| crystal | case | functional | remark | result |
|---|---|---|---|---|
| the gas-phase protolysis MoH2Cp2 + HN(CH3)2 → MoH(N(CH3)2)Cp2 + H2 | - | transition-state theory with Eckart tunneling on ωB97M-V//ωB97X-D3(BJ) | this method missed its lab check on rates | log10 k_HPL at 100 °C (k in cm³/molecule/s) -53.7; log10 k_HPL at 200 °C (k in cm³/molecule/s) -45.5; log10 k_HPL at 300 °C (k in cm³/molecule/s) -40.1; log10 k_HPL at 400 °C (k in cm³/molecule/s) -36.3 |
| the gas-phase protolysis Nb(NH2)Cl4 + NH3 → Nb(NH2)2Cl3 + HCl | - | transition-state theory with Eckart tunneling on r2SCAN-D4//ωB97X-D3(BJ) | the same calculation in ωB97M-V missed its lab check on rates; a lower saddle may exist | log10 k_HPL at 100 °C (k in cm³/molecule/s) -20.4; log10 k_HPL at 200 °C (k in cm³/molecule/s) -18.9; log10 k_HPL at 300 °C (k in cm³/molecule/s) -17.8; log10 k_HPL at 400 °C (k in cm³/molecule/s) -17.1 |
| gas-phase ligand exchange between GeH(CH₃)₃ and Al(CH₃)₃ to form Ge(CH₃)₄ and AlH(CH₃)₂ | - | transition-state theory with Eckart tunneling on PBE0-D3(BJ)//ωB97X-D3(BJ) | not checked against measurements | log10 k_HPL at 100 °C (k in cm³/molecule/s) -28.0; log10 k_HPL at 200 °C (k in cm³/molecule/s) -25.2; log10 k_HPL at 300 °C (k in cm³/molecule/s) -23.4; log10 k_HPL at 400 °C (k in cm³/molecule/s) -22.1 |
| gas-phase protolysis Sc(Me-amd)Cp2 + HI → Sc(Me-amd)CpI + CpH | Me-amd: N,N'-dimethylacetamidinate | transition-state theory with Eckart tunneling on ωB97M-V//ωB97X-D3(BJ) | this method missed its lab check on rates | log10 k_HPL at 100 °C (k in cm³/molecule/s) -20.9; log10 k_HPL at 200 °C (k in cm³/molecule/s) -19.6; log10 k_HPL at 300 °C (k in cm³/molecule/s) -18.7; log10 k_HPL at 400 °C (k in cm³/molecule/s) -18.0 |
| gas-phase oxidative addition Mo(EtCp)2 + Si2H6 → Mo(EtCp)2(SiH3)2 | - | transition-state theory with Eckart tunneling on PBE0-D3(BJ)//ωB97X-D3(BJ) | the same calculation in ωB97M-V missed its lab check on rates; needs a change of spin, so may be far slower; may be far slower at low pressure; a path in another spin may be far faster | log10(k_∞/cm³ molecule⁻¹ s⁻¹) at 100 °C on the triplet surface -20.2; log10(k_∞/cm³ molecule⁻¹ s⁻¹) at 200 °C on the triplet surface -19.1; log10(k_∞/cm³ molecule⁻¹ s⁻¹) at 300 °C on the triplet surface -18.4; log10(k_∞/cm³ molecule⁻¹ s⁻¹) at 400 °C on the triplet surface -17.8 |
| reaction of BCl₃ with HBr to form BBrCl₂ and HCl in the gas phase | - | transition-state theory with Eckart tunneling on r2SCAN-D4//ωB97X-D3(BJ) | the same calculation in ωB97M-V missed its lab check on rates | log10 k_HPL at 100 °C (k in cm³/molecule/s) -23.9; log10 k_HPL at 200 °C (k in cm³/molecule/s) -21.5; log10 k_HPL at 300 °C (k in cm³/molecule/s) -19.9; log10 k_HPL at 400 °C (k in cm³/molecule/s) -18.8 |
| reaction of Ti(NH₂)Cl₃ with NH₃ to form Ti(NH₂)₂Cl₂ and HCl in the gas phase | - | transition-state theory with Eckart tunneling on ωB97M-V//ωB97X-D3(BJ) | this method missed its lab check on rates | log10 k_HPL at 100 °C (k in cm³/molecule/s) -22.9; log10 k_HPL at 200 °C (k in cm³/molecule/s) -21.0; log10 k_HPL at 300 °C (k in cm³/molecule/s) -19.7; log10 k_HPL at 400 °C (k in cm³/molecule/s) -18.8 |
| gas-phase ligand exchange between TaH₂F₃ and SiH₄ to form TaH₃F₂ and SiH₃F | - | transition-state theory with Eckart tunneling on PBE0-D3(BJ)//ωB97X-D3(BJ) | not checked against measurements | log10 k_HPL at 100 °C (k in cm³/molecule/s) -21.5; log10 k_HPL at 200 °C (k in cm³/molecule/s) -19.8; log10 k_HPL at 300 °C (k in cm³/molecule/s) -18.6; log10 k_HPL at 400 °C (k in cm³/molecule/s) -17.7 |
| the gas-phase protolysis TaH(CH3)2Cl2 + H2 → TaH2(CH3)Cl2 + CH4 | - | transition-state theory with Eckart tunneling on PW6B95-D3(BJ)//ωB97X-D3(BJ) | the same calculation in ωB97M-V missed its lab check on rates | log10 k_HPL at 100 °C (k in cm³/molecule/s) -25.4; log10 k_HPL at 200 °C (k in cm³/molecule/s) -22.7; log10 k_HPL at 300 °C (k in cm³/molecule/s) -20.9; log10 k_HPL at 400 °C (k in cm³/molecule/s) -19.6 |
| reaction of W(NH₂)₃Br₂ with NH₃ to form W(NH₂)₄Br and HBr in the gas phase | - | transition-state theory with Eckart tunneling on PW6B95-D3(BJ)//ωB97X-D3(BJ) | the same calculation in ωB97M-V missed its lab check on rates; strong spin-orbit coupling is left out | log10 k_HPL at 100 °C (k in cm³/molecule/s) -19.9; log10 k_HPL at 200 °C (k in cm³/molecule/s) -18.4; log10 k_HPL at 300 °C (k in cm³/molecule/s) -17.4; log10 k_HPL at 400 °C (k in cm³/molecule/s) -16.7 |
| the gas-phase protolysis Ir(acac)(CO)2 + (CH3)2NNH2 → Ir(CH3N(CH3)NH)(CO)2 + Hacac | Hacac: acetylacetone (enol), acac: acetylacetonate | transition-state theory with Eckart tunneling on PBE0-D3(BJ)//ωB97X-D3(BJ) | the same calculation in ωB97M-V missed its lab check on rates | log10 k_HPL at 100 °C (k in cm³/molecule/s) -24.3; log10 k_HPL at 200 °C (k in cm³/molecule/s) -22.5; log10 k_HPL at 300 °C (k in cm³/molecule/s) -21.3; log10 k_HPL at 400 °C (k in cm³/molecule/s) -20.5 |
| gas-phase ligand exchange between RuF₅ and SiH(CH₃)₃ to form RuHF₄ and SiF(CH₃)₃ | - | transition-state theory with Eckart tunneling on PBE0-D3(BJ)//ωB97X-D3(BJ) | not checked against measurements; in ωB97M-V at 300 °C it's limited by collisions, so only an upper bound; overstated, as the saddle lies below the reactants | log10 k_HPL at 100 °C (k in cm³/molecule/s) -9.5; log10 k_HPL at 200 °C (k in cm³/molecule/s) -9.5; log10 k_HPL at 300 °C (k in cm³/molecule/s) -9.4; log10 k_HPL at 400 °C (k in cm³/molecule/s) -9.4 |